Relaxed structures from a DFT study of interstitial Pd at the Lomer edge dislocation in Si (Fd-3m)

They can include metastable forms and reference structures, such as a clean host or a free molecule. Learned potentials proposed many of the starting structures, and made any amorphous part.

The defect in the dipole's cell (PdSi560, charge +2), relaxed in r2SCAN:
561
Lattice="19.118 -19.3038 -1.9265 19.1181 19.3038 1.9234 0 0 15.3992" pbc="T T T"
Si 19.205 -17.251 0
Si 21.218 -15.864 -0.001
Si 17.389 -15.847 -0.002
Si 15.89 -11.694 -0.007
Si 19.629 -11.74 -0.002
Si 23.471 -11.727 -0.001
Si 12.127 -11.568 -0.006
Si 25.449 -10.36 0
Si 10.199 -10.296 -0.004
Si 14.05 -10.3 -0.005
Si 17.778 -10.326 -0.005
Si 21.55 -10.343 -0.002
Si 8.273 -6.471 -0.002
Si 12.111 -6.473 -0.003
Si 15.819 -6.309 -0.004
Si 19.523 -6.192 -0.004
Si 23.391 -6.164 -0.001
Si 27.353 -6.026 -0.001
Si 31.277 -6.03 0.001
Si 10.193 -5.234 -0.001
Si 6.491 -5.018 0.001
Si 13.895 -5.019 -0.003
Si 17.574 -4.81 -0.003
Si 21.39 -4.803 -0.003
Si 25.283 -4.739 0.001
Si 33.343 -4.741 0.001
Si 29.313 -4.558 -0.005
Si 9.001 -1.239 0
Si 11.38 -1.24 0
Si 5.417 -0.759 0.002
Si 14.963 -0.759 -0.002
Si 1.55 -0.707 0.002
Si 18.833 -0.705 -0.002
Si 22.708 -0.665 -0.002
Si 35.913 -0.67 0
Si 31.971 -0.556 -0.002
Si 26.647 -0.55 -0.001
Si 18.852 -18.593 1.925
Si 17.583 -14.491 1.922
Si 21.4 -14.493 1.924
Si 19.531 -13.108 1.922
Si 23.398 -13.128 1.925
Si 15.822 -13.004 1.921
Si 10.194 -9.016 1.921
Si 14.048 -9.015 1.92
Si 17.778 -8.988 1.92
Si 21.548 -8.953 1.923
Si 25.449 -8.925 1.925
Si 29.312 -8.917 1.927
Si 8.264 -7.746 1.923
Si 12.127 -7.747 1.922
Si 15.892 -7.623 1.921
Si 19.623 -7.562 1.921
Si 23.466 -7.566 1.924
Si 27.376 -7.472 1.926
Si 10.191 -3.99 1.924
Si 6.585 -3.718 1.925
Si 13.795 -3.719 1.922
Si 17.375 -3.455 1.921
Si 21.205 -3.432 1.921
Si 25.156 -3.341 1.924
Si 33.469 -3.345 1.926
Si 29.314 -3.107 1.927
Si 8.505 -2.472 1.924
Si 11.877 -2.472 1.924
Si 4.989 -2.091 1.926
Si 15.393 -2.09 1.923
Si 19.191 -2.047 1.923
Si 23.051 -2.018 1.922
Si 35.573 -2.021 1.925
Si 27.052 -1.894 1.924
Si 31.572 -1.9 1.925
Si 7.941 1.902 1.926
Si 12.44 1.902 1.925
Si 3.944 2.026 1.926
Si 16.438 2.025 1.924
Si 20.297 2.054 1.923
Si 24.096 2.099 1.921
Si 34.525 2.091 1.922
Si 27.624 2.469 1.92
Si 31 2.463 1.916
Si 10.189 3.12 1.926
Si 14.336 3.349 1.926
Si 6.046 3.351 1.926
Si 18.285 3.439 1.925
Si 22.113 3.463 1.924
Si 25.705 3.717 1.918
Si 32.92 3.71 1.917
Si 29.315 3.982 1.916
Si 8.257 7.491 1.928
Si 12.129 7.489 1.928
Si 16.037 7.57 1.93
Si 19.871 7.572 1.927
Si 23.614 7.62 1.92
Si 27.384 7.737 1.917
Si 10.193 8.934 1.929
Si 14.061 8.932 1.934
Si 17.952 8.962 1.929
Si 21.726 8.983 1.924
Si 25.462 9.006 1.921
Si 23.684 12.996 1.924
Si 16.117 13.137 1.927
Si 19.981 13.112 1.926
Si 18.116 14.499 1.927
Si 21.931 14.492 1.925
Si 19.207 -17.25 3.849
Si 21.219 -15.864 3.848
Si 17.391 -15.846 3.847
Si 15.892 -11.69 3.847
Si 19.628 -11.741 3.847
Si 12.127 -11.565 3.845
Si 10.197 -10.295 3.846
Si 14.051 -10.298 3.846
Si 17.78 -10.324 3.846
Si 21.549 -10.344 3.848
Si 8.272 -6.472 3.848
Si 12.111 -6.473 3.847
Si 15.819 -6.31 3.845
Si 19.523 -6.193 3.846
Si 23.391 -6.163 3.848
Si 10.193 -5.234 3.848
Si 6.491 -5.019 3.85
Si 13.895 -5.019 3.847
Si 17.574 -4.811 3.846
Si 21.389 -4.803 3.847
Si 9.001 -1.239 3.849
Si 11.38 -1.24 3.849
Si 14.963 -0.759 3.847
Si 18.834 -0.705 3.847
Si 22.71 -0.665 3.845
Si 35.912 -0.669 3.848
Si 31.968 -0.55 3.848
Si 26.652 -0.544 3.844
Si 12.834 0.553 3.849
Si 16.776 0.673 3.849
Si 20.652 0.713 3.848
Si 24.52 0.771 3.845
Si 34.1 0.762 3.847
Si 28.119 1.238 3.845
Si 30.501 1.232 3.842
Si 21.912 4.826 3.84
Si 25.607 5.019 3.842
Si 33.015 5.007 3.846
Si 29.316 5.225 3.843
Si 19.967 6.202 3.846
Si 23.682 6.309 3.845
Si 27.398 6.466 3.844
Si 31.236 6.464 3.844
Si 21.725 10.322 3.848
Si 25.457 10.292 3.845
Si 19.881 11.744 3.85
Si 23.615 11.683 3.848
Si 20.312 17.255 3.85
Si 23.471 -11.725 3.85
Si 25.45 -10.358 3.852
Si 27.351 -6.025 3.853
Si 31.275 -6.028 3.856
Si 25.283 -4.736 3.851
Si 33.341 -4.74 3.852
Si 29.311 -4.56 3.859
Si 5.416 -0.76 3.851
Si 1.549 -0.707 3.851
Si 7.546 0.553 3.85
Si 3.607 0.673 3.851
Si 10.191 4.581 3.852
Si 6.171 4.748 3.851
Si 14.211 4.746 3.851
Si 18.103 4.808 3.85
Si 8.231 6.045 3.852
Si 12.151 6.043 3.853
Si 16.106 6.169 3.853
Si 14.057 10.376 3.853
Si 17.955 10.353 3.852
Si 16.038 11.738 3.853
Si 12.13 11.83 3.855
Si 22.125 15.848 3.85
Si 18.299 15.869 3.851
Si 24.069 2.125 5.748
Si 18.858 -18.592 5.773
Si 17.583 -14.491 5.773
Si 21.399 -14.493 5.773
Si 19.531 -13.108 5.773
Si 23.397 -13.129 5.774
Si 15.821 -13.005 5.772
Si 10.193 -9.016 5.771
Si 14.048 -9.014 5.771
Si 17.779 -8.986 5.771
Si 21.549 -8.953 5.772
Si 25.453 -8.921 5.778
Si 29.315 -8.916 5.778
Si 8.264 -7.746 5.773
Si 12.127 -7.747 5.772
Si 15.892 -7.622 5.771
Si 19.624 -7.561 5.772
Si 23.466 -7.566 5.773
Si 27.381 -7.465 5.783
Si 10.191 -3.99 5.773
Si 6.586 -3.719 5.775
Si 13.795 -3.719 5.771
Si 17.373 -3.455 5.77
Si 21.202 -3.432 5.771
Si 25.151 -3.339 5.774
Si 33.475 -3.344 5.775
Si 29.315 -3.091 5.784
Si 8.505 -2.472 5.774
Si 11.877 -2.472 5.774
Si 4.991 -2.091 5.776
Si 15.392 -2.09 5.773
Si 19.189 -2.046 5.773
Si 23.046 -2.015 5.771
Si 35.577 -2.02 5.773
Si 27.036 -1.882 5.774
Si 31.579 -1.896 5.774
Si 7.941 1.902 5.775
Si 12.438 1.902 5.774
Si 3.945 2.026 5.775
Si 16.435 2.025 5.773
Si 20.292 2.056 5.771
Si 34.528 2.092 5.771
Si 27.621 2.473 5.769
Si 30.995 2.452 5.775
Si 10.189 3.12 5.776
Si 14.334 3.349 5.776
Si 6.046 3.351 5.775
Si 18.282 3.438 5.775
Si 22.097 3.479 5.764
Si 25.701 3.721 5.766
Si 32.916 3.704 5.771
Si 29.316 3.981 5.769
Si 8.257 7.493 5.777
Si 12.128 7.492 5.777
Si 16.034 7.574 5.775
Si 19.873 7.567 5.772
Si 23.609 7.623 5.768
Si 27.381 7.742 5.767
Si 10.193 8.938 5.779
Si 14.056 8.94 5.777
Si 17.953 8.96 5.774
Si 21.723 8.986 5.772
Si 25.459 9.009 5.77
Si 23.684 12.995 5.773
Si 16.115 13.138 5.777
Si 19.981 13.111 5.775
Si 18.116 14.499 5.776
Si 21.931 14.492 5.775
Si 26.556 -0.482 7.646
Si 19.207 -17.25 7.699
Si 21.219 -15.864 7.698
Si 17.391 -15.846 7.697
Si 15.892 -11.691 7.696
Si 19.629 -11.741 7.698
Si 23.471 -11.727 7.699
Si 12.126 -11.565 7.696
Si 25.45 -10.361 7.7
Si 10.196 -10.295 7.697
Si 14.05 -10.298 7.697
Si 17.78 -10.324 7.696
Si 21.55 -10.343 7.698
Si 8.274 -6.472 7.698
Si 12.111 -6.473 7.697
Si 15.819 -6.309 7.695
Si 19.524 -6.192 7.696
Si 23.393 -6.164 7.697
Si 27.363 -6.013 7.712
Si 31.289 -6.03 7.704
Si 10.194 -5.234 7.698
Si 6.493 -5.019 7.699
Si 13.895 -5.019 7.697
Si 17.574 -4.81 7.696
Si 21.39 -4.801 7.697
Si 25.285 -4.738 7.698
Si 33.362 -4.745 7.698
Si 29.339 -4.547 7.708
Si 9.001 -1.239 7.699
Si 11.38 -1.24 7.699
Si 5.419 -0.759 7.7
Si 14.959 -0.759 7.697
Si 1.555 -0.706 7.7
Si 18.824 -0.704 7.696
Si 22.691 -0.662 7.692
Si 35.924 -0.669 7.697
Si 31.991 -0.557 7.7
Si 7.548 0.554 7.7
Si 12.832 0.553 7.699
Si 3.61 0.674 7.7
Si 16.77 0.674 7.699
Si 20.64 0.715 7.697
Si 24.466 0.811 7.667
Si 34.109 0.761 7.695
Si 28.103 1.23 7.693
Si 30.49 1.202 7.694
Si 10.191 4.581 7.7
Si 6.172 4.748 7.7
Si 14.21 4.747 7.7
Si 18.101 4.81 7.699
Si 21.91 4.827 7.693
Si 25.601 5.025 7.687
Si 33.013 5.006 7.695
Si 29.313 5.23 7.69
Si 8.231 6.045 7.701
Si 12.151 6.044 7.701
Si 16.104 6.172 7.7
Si 19.965 6.203 7.698
Si 23.677 6.313 7.694
Si 27.394 6.469 7.693
Si 31.236 6.465 7.694
Si 17.96 10.348 7.698
Si 21.726 10.32 7.698
Si 25.457 10.292 7.695
Si 14.062 10.373 7.702
Si 16.045 11.732 7.698
Si 19.883 11.742 7.699
Si 23.615 11.682 7.698
Si 12.138 11.826 7.706
Si 22.127 15.848 7.699
Si 18.303 15.869 7.7
Si 20.315 17.255 7.699
Si 18.862 -18.592 9.626
Si 17.583 -14.491 9.622
Si 21.399 -14.494 9.623
Si 19.531 -13.108 9.622
Si 23.397 -13.13 9.624
Si 15.82 -13.007 9.62
Si 10.193 -9.015 9.621
Si 14.048 -9.014 9.621
Si 17.78 -8.986 9.62
Si 21.55 -8.952 9.623
Si 25.452 -8.926 9.624
Si 29.318 -8.92 9.626
Si 8.264 -7.746 9.623
Si 12.127 -7.746 9.622
Si 15.893 -7.622 9.621
Si 19.625 -7.56 9.621
Si 23.469 -7.565 9.623
Si 27.381 -7.476 9.625
Si 10.193 -3.991 9.623
Si 6.592 -3.72 9.625
Si 13.794 -3.72 9.622
Si 17.367 -3.455 9.62
Si 21.186 -3.429 9.621
Si 25.107 -3.358 9.627
Si 33.574 -3.364 9.625
Si 8.508 -2.472 9.624
Si 11.877 -2.471 9.624
Si 5 -2.09 9.626
Si 15.388 -2.089 9.623
Si 19.178 -2.044 9.623
Si 23.026 -2.014 9.62
Si 35.63 -2.024 9.625
Si 31.707 -1.93 9.624
Si 26.789 -1.73 9.616
Si 7.941 1.903 9.625
Si 12.438 1.902 9.624
Si 3.945 2.026 9.626
Si 16.434 2.026 9.623
Si 20.289 2.057 9.622
Si 24.07 2.123 9.612
Si 34.529 2.092 9.621
Si 27.608 2.486 9.599
Si 30.986 2.451 9.604
Si 10.189 3.12 9.625
Si 14.333 3.349 9.625
Si 6.046 3.351 9.625
Si 18.28 3.441 9.625
Si 22.096 3.477 9.62
Si 25.69 3.731 9.614
Si 32.911 3.699 9.618
Si 29.312 3.984 9.613
Si 8.258 7.492 9.626
Si 12.13 7.49 9.626
Si 16.036 7.573 9.625
Si 19.873 7.568 9.624
Si 23.61 7.621 9.622
Si 27.38 7.741 9.618
Si 10.195 8.935 9.627
Si 14.059 8.937 9.626
Si 17.954 8.96 9.625
Si 21.724 8.985 9.624
Si 25.458 9.009 9.621
Si 23.687 12.994 9.623
Si 16.128 13.131 9.622
Si 19.987 13.109 9.623
Si 18.125 14.498 9.624
Si 21.935 14.492 9.624
Si 29.565 -3.172 9.67
Pd 28.846 -1.127 10.554
Si 21.219 -15.864 11.549
Si 17.393 -15.844 11.549
Si 15.892 -11.691 11.544
Si 19.629 -11.741 11.547
Si 23.471 -11.727 11.549
Si 12.126 -11.566 11.544
Si 25.45 -10.361 11.549
Si 10.197 -10.295 11.546
Si 14.05 -10.299 11.545
Si 17.78 -10.324 11.545
Si 21.55 -10.343 11.547
Si 8.274 -6.472 11.548
Si 12.112 -6.473 11.547
Si 15.82 -6.309 11.546
Si 19.526 -6.192 11.546
Si 23.398 -6.164 11.548
Si 27.371 -6.029 11.547
Si 10.194 -5.234 11.549
Si 13.896 -5.019 11.547
Si 17.575 -4.81 11.546
Si 21.392 -4.801 11.546
Si 9.001 -1.239 11.549
Si 11.38 -1.24 11.549
Si 14.959 -0.759 11.548
Si 18.821 -0.704 11.548
Si 22.687 -0.662 11.547
Si 32.009 -0.563 11.546
Si 12.832 0.554 11.549
Si 16.769 0.675 11.55
Si 20.636 0.715 11.548
Si 28.07 1.245 11.517
Si 30.483 1.185 11.504
Si 18.101 4.81 11.55
Si 21.911 4.825 11.549
Si 25.605 5.019 11.546
Si 33.011 5.004 11.541
Si 29.311 5.225 11.539
Si 19.966 6.203 11.55
Si 23.68 6.309 11.549
Si 27.394 6.467 11.544
Si 31.233 6.462 11.543
Si 21.726 10.32 11.549
Si 25.457 10.292 11.546
Si 19.883 11.743 11.55
Si 23.615 11.683 11.549
Si 22.142 15.846 11.55
Si 20.335 17.255 11.55
Si 19.208 -17.25 11.551
Si 31.315 -6.069 11.573
Si 6.494 -5.018 11.55
Si 25.294 -4.74 11.555
Si 33.367 -4.749 11.554
Si 29.376 -4.615 11.569
Si 5.421 -0.759 11.551
Si 1.558 -0.706 11.552
Si 35.93 -0.669 11.551
Si 26.497 -0.492 11.589
Si 7.548 0.554 11.55
Si 3.612 0.674 11.551
Si 24.44 0.838 11.573
Si 34.122 0.766 11.552
Si 10.191 4.581 11.551
Si 6.172 4.748 11.55
Si 14.211 4.746 11.55
Si 8.231 6.045 11.551
Si 12.152 6.043 11.551
Si 16.104 6.172 11.551
Si 17.96 10.349 11.55
Si 14.065 10.37 11.551
Si 16.044 11.735 11.551
Si 12.142 11.821 11.554
Si 18.34 15.863 11.551
Si 30.985 2.429 13.447
Si 18.853 -18.593 13.475
Si 17.584 -14.49 13.474
Si 21.399 -14.493 13.474
Si 19.532 -13.107 13.473
Si 23.397 -13.129 13.474
Si 15.818 -13.009 13.465
Si 10.194 -9.016 13.471
Si 14.048 -9.015 13.47
Si 17.78 -8.987 13.47
Si 21.55 -8.953 13.472
Si 25.453 -8.926 13.474
Si 29.318 -8.922 13.477
Si 8.264 -7.746 13.473
Si 12.128 -7.747 13.472
Si 15.893 -7.622 13.471
Si 19.624 -7.561 13.471
Si 23.468 -7.566 13.473
Si 27.381 -7.475 13.474
Si 10.191 -3.99 13.473
Si 6.587 -3.718 13.475
Si 13.795 -3.719 13.472
Si 17.373 -3.454 13.47
Si 21.201 -3.432 13.471
Si 25.145 -3.342 13.477
Si 33.48 -3.347 13.475
Si 29.316 -3.102 13.452
Si 8.505 -2.471 13.474
Si 11.877 -2.472 13.474
Si 4.992 -2.09 13.476
Si 15.391 -2.089 13.472
Si 19.188 -2.046 13.472
Si 23.043 -2.014 13.471
Si 35.58 -2.021 13.475
Si 27.022 -1.882 13.463
Si 31.581 -1.902 13.471
Si 7.941 1.903 13.476
Si 12.438 1.902 13.475
Si 3.945 2.026 13.476
Si 16.434 2.026 13.475
Si 20.291 2.057 13.474
Si 24.058 2.133 13.499
Si 34.533 2.093 13.475
Si 27.629 2.457 13.476
Si 10.189 3.12 13.476
Si 14.334 3.349 13.476
Si 6.046 3.351 13.475
Si 18.281 3.44 13.476
Si 22.09 3.487 13.487
Si 25.706 3.71 13.466
Si 32.906 3.69 13.458
Si 29.319 3.972 13.458
Si 8.258 7.492 13.476
Si 12.13 7.489 13.477
Si 16.036 7.573 13.476
Si 19.874 7.567 13.475
Si 23.61 7.621 13.472
Si 27.381 7.741 13.468
Si 10.195 8.934 13.478
Si 14.059 8.937 13.478
Si 17.954 8.96 13.476
Si 21.724 8.985 13.475
Si 25.459 9.008 13.471
Si 23.688 12.995 13.474
Si 16.132 13.13 13.481
Si 19.99 13.109 13.476
Si 18.128 14.497 13.477
Si 21.937 14.492 13.475
Si 7.547 0.553 15.4
Si 12.834 0.553 15.399
Si 3.607 0.674 15.401
Si 16.775 0.673 15.399
Si 20.65 0.714 15.398
Si 24.517 0.77 15.398
Si 34.101 0.76 15.397
Si 28.121 1.226 15.4
Si 30.502 1.224 15.393
Si 10.191 4.581 15.401
Si 6.172 4.748 15.4
Si 14.211 4.746 15.401
Si 18.102 4.81 15.401
Si 21.908 4.831 15.408
Si 25.612 5.014 15.39
Si 33.009 5 15.384
Si 29.316 5.218 15.386
Si 8.231 6.045 15.401
Si 12.152 6.043 15.402
Si 16.104 6.171 15.402
Si 19.964 6.206 15.405
Si 23.685 6.305 15.395
Si 27.4 6.463 15.391
Si 31.235 6.461 15.391
Si 17.961 10.348 15.402
Si 21.728 10.32 15.4
Si 25.458 10.292 15.396
Si 14.071 10.36 15.411
Si 16.046 11.731 15.405
Si 19.884 11.742 15.402
Si 23.616 11.682 15.399
Si 12.152 11.804 15.418
Si 22.128 15.848 15.4
Si 18.305 15.869 15.401
Si 20.316 17.255 15.4
